{"compound": "dissociation of adsorbed SiH4 to adsorbed SiH3 and H on Mo(321) with 1.8 preadsorbed acetylacetonate ligands per nm²", "system": "1.67 nm² cell, acac: acetylacetonate", "method": "RPBE//rev-vdW-DF2", "remark": "not checked against measurements; an adsorbed state may be short-lived; it may split as it lands; the layer has a lower arrangement that the search missed", "ΔE of reaction with adsorbates at infinite separation [eV]": -1.58}
{"compound": "bixbyite In2O3", "space_group": "Ia-3", "system": "Zn_In-Mo_In complex, global-minimum configuration found for each charge state", "method": "DFT-HSE06", "remark": "not checked against measurements", "relaxation volume ΔV_rel of the +1 charge state, Fermi energy at the valence band edge [Å3]": -5.8, "Ω_rel for q = +1 with EF at the conduction-band minimum [Å3]": 0.2}
{"compound": "one O atom on free-standing monolayer h-BN with a 21.8° tilt grain boundary of pentagons and heptagons containing B–B bonds", "system": "relaxed defect has inequivalent sides, one taken as the top", "method": "transition-state theory on r2SCAN+rVV10", "remark": "not checked against measurements; bonds of the sheet break open; only between two bound sites, not for getting free; leaving the opening costs more; rough, by a factor of ten or more; no tunnelling", "decadic log of the permeation rate constant (s⁻¹) from the landing site, approach from above, 25 °C": -25.2, "log10 of the prefactor for crossing the barrier through the sheet in s⁻¹ (from where it lands from above, 25 °C)": 12.7, "decadic log of the permeation rate constant (s⁻¹) from the landing site, approach from above, 400 °C": -3.9, "log10 of the prefactor for crossing the barrier through the sheet in s⁻¹ (from where it lands from above, 400 °C)": 12.9}
{"compound": "Hf(MeCp)2(NH3) adsorbed on Hf/N-terminated HfN(100)", "method": "rev-vdW-DF2", "remark": "some starts fell apart, so it may be short-lived", "nearest-neighbour Hf_ads–N_surf distance [angstrom]": 2.39, "d_min(Hf_ads-Hf_surf) [angstrom]": 3.14, "nearest-neighbour C_ads–Hf_surf distance [angstrom]": 2.33, "nearest-neighbour H_ads–Hf_surf distance [angstrom]": 2.34, "longest Hf–C bond in the adsorbed species [angstrom]": 2.58, "maximum C-C bond length within the adsorbate [angstrom]": 1.52}
{"compound": "In-Zn-O in the amorphous phase (In:Zn at. ratio 2:1)", "system": "O atom (bonded to 2 In and 2 Zn; 3.13 Å from the defect) at an O vacancy holding two H (charge 0; as two H on metals; the missing O was bonded to 4 In; nearest metals In at 1.9 Å, In at 2.1 Å, In at 2.4 Å, In at 2.6 Å and In at 3.4 Å)", "method": "DFT-r2SCAN", "remark": "such values missed their lab check; a learned potential made the glass", "¹⁷O NMR quadrupolar coupling parameter C_Q [MHz]": 2.25, "η (EFG)": 0.70}
{"compound": "cubic CaF2", "space_group": "Fm-3m", "system": "Va_Ca-La_Ca complex, global-minimum configuration found for each charge state", "method": "HSEsol", "remark": "not checked against measurements", "minimum eigenvalue of the elastic dipole tensor P(q = -1), electron chemical potential at the VBM (positive for a defect that expands the host) [eV]": 10.6, "elastic dipole tensor, middle principal component, q = -1, EF at VBM, positive if the defect expands the lattice [eV]": 11.6, "largest elastic dipole eigenvalue at charge -1, Fermi energy at the valence-band maximum (positive if the lattice expands) [eV]": 12.7}
{"compound": "hydroxyl-terminated hexagonal La2O3(0001) with a surface OH density of 10.0 nm⁻²", "system": "Si atom (in Cl3Si; bonded to 3 Cl, and to O of the surface) of reacted SiCl4 (split into Cl3Si (on O) and Cl (on La)), adsorbed at an areal density of 0.83/nm²", "method": "r2SCAN on r2SCAN+rVV10 geometries", "remark": "one of several forms of this termination; the surface is metastable, as it has a lower form; other products may be lower", "ground-state q_Bader(Si) [e]": 2.98}
{"compound": "threefold-coordinated Ge atom bonded to two Ge and one O, close to the Al2O3/Ge(001) interface", "system": "0.3 Å into the Ge from interface 2, the lower (001) face of Ge against Al2O3, total charge 0, reaction: Ge-H + H2O → Ge-OH + H2", "method": "r2SCAN + harmonic transition-state theory", "remark": "one path at one site in one model; only H's modes are counted; no tunnelling; not checked against measurements", "kH/kD for the forward reaction at 125 °C": 4.2, "kH/kD for the forward reaction at 400 °C": 2.5, "KIE (kH/kD) of the reverse reaction at 125 °C": 2.3, "KIE (kH/kD) of the reverse reaction at 400 °C": 2.1}